Calculated properties

formula, symmetry, system, theory, remark, result
bixbyite In2O3, Ia-3, Ti on In's site next to a vacancy of O, HSE06, -, "pairing energy ((Ti_In-V_O)^3+ from Ti_In^+ + V_O^2+, positive = bound) -0.30 eV; pairing energy ((Ti_In-V_O)^+ from Ti_In^+ + V_O^+ + e⁻, positive = bound) -0.18 eV"
CdPtGeO5, C2/c, "In on Cd's site, in equilibrium with the phases into which the crystal would decompose", r2SCAN with HSE06 band edges, further charges may be stable, formation energy for E_F in the middle of the band gap 1.70 eV
4H-SiC, -, S_C center, HSE06, shallow levels aren't counted, most positive stable net charge 2 e; lowest stable charge state q_min 0 e
ordered CdTe0.875Se0.125, No. 216, "neutral V_Se center, Se-rich", r2SCAN+rVV10, -, ΔE_f without atomic relaxation 3.92 eV; change in net magnetisation 0.0 Bohr magnetons